Relaxed structures from a DFT study of the reaction Se-Se + CH3OH → Se-OCH3 + H-Se of one molecule with one Se-Se bond in amorphous GeSe2

They can include metastable forms, forms that only their symmetry keeps from distorting, and reference structures, such as a clean host or a free molecule. Many lattices were held, and may come from another functional. Learned potentials proposed many of the starting structures, and made any amorphous part.

A cell of the film after the reaction (1 C, 34 Ge, 4 H, 1 O and 68 Se atoms), relaxed in r2SCAN+rVV10:
108
Lattice="14.85 -0.4396 0.6758 -0.4417 14.331 0.0771 0.707 0.0677 14.2996" pbc="T T T"
Se 12.264 0.022 0.643
Se 13.056 5.841 0.794
Se -0.046 9.588 0.904
Se 6.4 3.105 1.024
Se 2.576 3.78 0.972
Ge 12.669 8.101 1.4
Ge 4.155 1.945 1.496
Se 9.925 3.064 1.595
Se 8.34 9.495 2.069
Ge 11.916 4.258 2.21
Se 2.577 12.823 2.395
Se 13.877 2.999 2.552
Se 6.104 6.734 2.63
Ge 12.917 0.86 2.787
Ge 8.585 7.049 2.755
Se 2.889 8.395 2.885
Ge 6.037 4.432 2.971
Ge 0.552 8.751 3.03
Ge 4.86 11.844 2.957
Se 9.089 13.948 3.119
Se 11.525 8.586 3.429
Se 1.413 1.671 3.614
Se 5.433 14.174 3.744
Se 3.808 4.06 3.811
Se 14.274 13.886 3.821
Se 11.036 4.836 4.347
Se 11.247 0.49 4.442
Se 14.577 6.185 4.365
Se 7.668 3.557 4.466
Ge 12.325 6.758 4.723
Se 0.098 10.32 4.765
Ge 7.456 13.67 4.821
Se 3.062 7.78 5.147
Se 7.403 11.306 5.235
Se 3.58 11.723 5.33
Se 8.136 7.457 5.452
Ge 0.89 2.029 5.945
Ge 2.141 9.853 5.878
Ge 4.162 3.601 6.104
Ge 7.507 5.223 6.125
H 9.889 9.992 6.107
H 11.397 10.888 6.392
Se 8.784 0.547 6.617
Ge 5.566 11.219 6.684
Se 4.999 1.557 6.76
Se 13.404 2.112 6.769
C 10.396 10.685 6.789
Se 1.917 3.954 6.894
Se 12.05 7.496 6.938
H 9.821 11.614 6.853
Se 1.138 14.245 6.879
Se 5.372 5.42 7.131
Ge 9.722 7.217 7.288
Se 5.477 8.95 7.327
Se 9.193 4.937 7.779
O 10.581 10.113 8.084
Se 1.931 10.52 8.124
Se 12.416 12.956 8.191
Se 5.225 12.93 8.257
Ge 7.231 14.127 8.668
Ge 12.991 0.888 8.762
Se 9.257 9.04 8.779
Se 14.984 6.581 9.015
Ge 1.327 0.23 9.116
Ge 4.889 2.526 9.069
Ge 0.21 9.259 9.209
H 6.847 6.061 9.527
Se 10.949 1.687 9.643
Se 3.655 6.894 9.588
Ge 5.431 8.486 9.688
Se 12.836 9.604 9.695
Se 7.019 1.587 9.95
Se 3.525 0.351 10.099
Se 8.504 12.67 10.084
Ge 12.991 11.912 10.214
Se 7.357 7.213 10.304
Se 14.634 1.472 10.393
Se 0.342 12.603 10.377
Se 5.456 10.594 10.649
Se 15.156 5.374 11.02
Ge 10.456 -0.186 11.067
Se 11.623 6.768 11.243
Ge 2.027 7.215 11.249
Se 0.942 9.283 11.452
Se 2.057 3.36 11.67
Se 8.8 3.973 11.91
Se 5.552 4.198 11.949
Se 11.704 12.742 12.026
Ge 2.948 1.268 12.281
Se 9.106 9.586 12.376
Ge 10.787 4.966 12.573
Se 12.582 3.374 12.754
Ge 10.843 8.122 13.04
Ge 5.213 10.51 13.025
Se 3.055 11.469 13.001
Ge 3.569 4.563 13.092
Se 9.605 0.589 13.175
Se 5.07 0.803 13.389
Se 2.667 6.744 13.445
Ge 7.263 5.176 13.464
Se 1.584 0.043 13.757
Se 12.449 9.566 14.027
Ge 11.47 1.774 14.127
Se 5.774 8.471 14.098
Se 6.839 11.916 14.06
Ge 7.828 9.72 14.401
Ge 3.206 13.322 14.436
Se 10.223 6.347 14.49

A cell of the film after the gas was taken out (34 Ge and 68 Se atoms), relaxed in r2SCAN+rVV10:
102
Lattice="14.85 -0.4396 0.6758 -0.4417 14.331 0.0771 0.707 0.0677 14.2996" pbc="T T T"
Se 12.373 0.094 0.716
Se 2.693 3.835 0.904
Se 6.48 3.137 0.988
Se 13.176 5.924 0.97
Se 0.039 9.643 1.061
Ge 4.237 1.975 1.427
Ge 12.747 8.179 1.572
Se 10.039 3.124 1.702
Se 8.312 9.531 2.192
Ge 12.027 4.315 2.348
Se 2.774 12.827 2.372
Se 6.138 6.742 2.649
Se 13.998 3.055 2.68
Ge 8.601 7.083 2.83
Ge 13.03 0.913 2.864
Ge 5.033 11.803 2.941
Ge 6.069 4.434 2.95
Se 2.945 8.357 3.029
Ge 0.624 8.798 3.189
Se 9.247 14.006 3.191
Se 1.518 1.624 3.619
Se 11.561 8.656 3.575
Se 3.838 4.062 3.782
Se 14.373 13.856 3.8
Se 5.615 14.11 3.773
Se 7.68 3.525 4.433
Se 11.339 0.66 4.519
Se 11.098 4.873 4.472
Se 14.592 6.274 4.597
Ge 12.326 6.832 4.88
Se 0.241 10.414 4.89
Ge 7.639 13.703 4.903
Se 3.115 7.781 5.3
Se 3.765 11.735 5.37
Se 8.117 7.368 5.574
Se 7.747 11.4 5.551
Ge 0.929 2.006 5.929
Ge 2.286 9.911 5.993
Ge 4.183 3.578 6.075
Ge 7.498 5.107 6.164
Se 8.82 0.741 6.656
Se 4.995 1.527 6.75
Se 13.446 2.13 6.743
Ge 5.744 11.307 6.763
Se 1.938 3.94 6.86
Se 1.128 14.213 6.885
Se 11.922 7.571 7.096
Se 5.386 5.323 7.208
Ge 9.654 7.011 7.404
Se 5.645 9.041 7.377
Se 9.225 4.695 7.737
Se 0.191 7.118 8.245
Se 1.949 10.604 8.224
Se 12.368 12.98 8.23
Se 5.333 13.005 8.327
Ge 7.754 -0.069 8.633
Ge 13.007 0.931 8.75
Ge 4.897 2.567 9.039
Ge 1.353 0.244 9.118
Se 9.093 8.335 9.298
Se 3.709 7.015 9.598
Se 11.034 1.819 9.705
Ge 5.546 8.537 9.707
Se 12.733 9.706 9.79
Ge 15.002 8.89 9.862
Se 7.06 1.732 9.956
Se 3.56 0.342 10.08
Se 7.345 7.013 10.126
Se 0.4 5.822 10.191
Se 8.573 12.822 10.155
Ge 12.975 12.015 10.282
Se 14.671 1.501 10.37
Se 0.339 12.649 10.421
Se 5.714 10.636 10.706
Ge 10.512 -0.036 11.146
Ge 2.019 7.276 11.206
Se 11.901 6.872 11.492
Se 0.802 9.272 11.461
Se 2.193 3.387 11.628
Se 8.961 4.124 11.922
Se 5.69 4.414 11.884
Se 11.735 12.865 12.11
Ge 3.043 1.282 12.257
Se 9.204 9.598 12.503
Ge 10.948 5.046 12.691
Se 12.72 3.438 12.866
Ge 3.679 4.647 13.03
Ge 5.289 10.529 13.045
Se 3.116 11.46 12.988
Ge 10.958 8.189 13.231
Se 9.678 0.736 13.257
Se 5.179 0.803 13.333
Se 2.658 6.779 13.399
Ge 7.395 5.268 13.5
Se 1.703 0.1 13.797
Se 5.814 8.488 14.135
Se 6.882 11.933 14.148
Ge 11.578 1.852 14.223
Se 12.499 9.677 14.244
Ge 3.317 13.325 14.41
Ge 7.867 9.729 14.485
Se 10.346 6.375 14.644
